Formula	Symmetry	Theory	Maximum local magnetic moment [Bohr magnetons]	Magnetization [T]	Energy of the lowest non-ferromagnetic order relative to the ferromagnetic state [meV per magnetic atom]
MgWMo2Se6	P1	r²SCAN+rVV10	0.80	0.00	-30